[HLE16] SnMg₇S₆Se₂ (P3m1, #156): calculated direct gap E_g,dir = 2.263 eV
[HSE06] In₄HgTe₃ (Pmmm, #47): electronic DOS in a window of about ±0.4 eV centered on the Fermi energy = 0.327 states/eV per atom
[HSE06] Sr4AuHg3 (Pmm2): calculated energy gap = 0.0 eV
[r²SCAN] TiAl3-type Pd₃In: elastic stiffness c13 = 149.8 GPa, elastic stiffness c33 = 189.7 GPa, elastic stiffness c44 = 79.22 GPa, Poisson's ratio (Hill) = 0.365, polycrystalline P-wave velocity = 4.464 km/s, v_t (polycrystal) = 2.061 km/s
[PBEsol] Ti (Fm-3m, #225): electronic DOS in a window of about ±0.2 eV centered on the Fermi energy = 1.645 states/eV per atom, average Fermi velocity = 3.571 10⁵ m/s, polycrystalline shear modulus in the Voigt-Reuss-Hill approximation = 38.02 GPa, E_VRH = 102.7 GPa, elastic stiffness c11 = 139.9 GPa, elastic stiffness c12 = 101.5 GPa [experiment: Ti (P63/mmc): Young's modulus 110 GPa (approximate); Ti (α (hcp), P63/mmc): shear modulus 45.6 GPa (293 K)]
[SevenNet-0 (machine-learned potential)] Pt₂Ni₃TiAl₆ (Amm2, #38) (remark: doubtful: it relaxed to a cell whose proportions differ from the given one's by over 8%): volume per atom = 14 Å³ per atom
[AM05] CoAuCu₂In₈ (I4/mmm, #139): electronic DOS in a window of about ±0.4 eV centered on the Fermi energy = 0.493 states/eV per atom
[LDA] Y₅As (R-3m, #166): volume per atom = 29 Å³ per atom
[GLLB-SC] Y₆WS₁₂ (R-3, #148), ε_biax = -1.6% in the (0001) plane: directional harmonic mean hole mass ⟨1/m_h*⟩⁻¹ = 0.664 m0
[SCAN0] MgAl₂SnO₆ (P-3m1, #164): calculated direct gap E_g,dir = 2.680 eV, median optical transition energy = 13.54 eV
[PET-OMat-S (machine-learned potential)] In₂Al₅P₃Sb₄ (R3m, #160): formation enthalpy = -0.2 eV atom⁻¹
[HSE06] RbGdSeS (P2/m, #10): formation enthalpy = -2.0 eV atom⁻¹
[LDA] NiO (I4/mmm, #139), 120-degree spiral spin configuration: largest atomic spin magnetic moment = 1.142 μB [experiment: NiO (Fm-3m): ordered moment 1.8 μB (for Ni, neutron diffraction)]
[HSE06] MnRhCl₆ (C2, #5), parallel spin configuration: largest atomic spin magnetic moment = 3.909 μB
[HSE06] TiCr₂Ag₉ (P4/mmm, #123): formation enthalpy = 0.1 eV atom⁻¹
[r2SCAN+D3(BJ)] C₁₀H₁₂N₂O₈S₂ (P-1, #2), 1 GPa: length of lattice vector a = 6.693 Å, b = 6.743 Å, c = 7.784 Å, density = 1.789 g/cm3, mean NN distance = 1.184 Å, d_min(H–first shell) = 1.037 Å